Calculated properties

| Crystal | Space group | Case | Functional | Remark | Result |
|---|---|---|---|---|---|
| Au$_2$Zn$_3$ | Fdd2, orthorhombic | (100) surface, 9.2 Å film | mBEEF | - | work function φ 4.84 eV |
| MnSeTe | P3m1, trigonal | ultrathin sheet, 1 layer | rVV10 | - | cleavage energy E$_{cl}$ 0.49 J/m2 |
| Ga$_4$NAs$_2$Sb | I$\bar{4}$, tetragonal | O replacing N (ON), 1 in 4 | optB88-vdW | doubtful: it includes the strain energy of another functional's geometry | energy of substitution -1.67 eV |
| Ca$_2$PtPd | Fm$\bar{3}$m, cubic | (110) surface, 9.7 Å film | r²SCAN | - | work function φ 3.06 eV |
| Co2PdNi4 | R3m | (11-20) surface, 3.8 Å film | r²SCAN | - | DOS near E$_F$ (about ±0.2 eV) 0.920 states/eV per atom; spin polarization around the Fermi energy -68.09 %; max. atomic spin moment m$_s$ 2.082 μB |
| Zr$_5$P$_2$Se$_4$ | C2/m, monoclinic | neutral antisite P on the Zr sublattice (PZr) (site 3 of 3), 33-atom cell, from the pure elements | MS-B86bl | doubtful: it includes the strain energy of another functional's geometry | defect formation energy 3.79 eV |
| Y$_2$CuAl$_3$ | P6$_3$/mmc, hexagonal | - | PBEsol | - | DOS near E$_F$ (about ±0.4 eV) 0.644 states/eV per atom; Hill shear modulus 58.94 GPa; Hill Young's modulus E$_H$ 144.0 GPa; elastic constant C$_{11}$ 175.0 GPa; elastic constant C$_{12}$ 47.54 GPa; elastic constant C$_{13}$ 41.96 GPa |
| tetragonal scheelite BiVO$_4$ | I4$_1$/a, tetragonal | (101) surface, 9.3 Å film | PBEsol | - | ionization potential 6.07 eV |